Calculations on the (010) surface of RbSbF3Br in P-1 (20.4 Å film) with HISS yield an electron affinity χ of 1.63 eV.